S diffusion along the Σ = 5 symmetrical [001] tilt boundary on the (310) plane in body-centred cubic Mo by DFT (r2SCAN) (remark: this method missed its lab check) -> substitutional S energy relative to the most stable S site there 0.56 eV, excess energy of interstitial or interstitialcy S over the most favorable S state there 0.00 eV
S diffusion along the coincidence interface of Rh(111) with TiN(001), 16:11 heterointerface supercell, azimuthal angle 4.3°, misfit strain of 2.4% and -0.8% accommodated in TiN by RPBE (remark: the same calculation in r2SCAN missed its lab check; an idealized interface) -> substitutional S energy relative to the most stable S site there 0.00 eV, relative energy of the substitutional S–vacancy pair on Rh sites, referenced to the most stable S state there 0.36 eV, excess energy of interstitial or interstitialcy S over the most favorable S state there 0.53 eV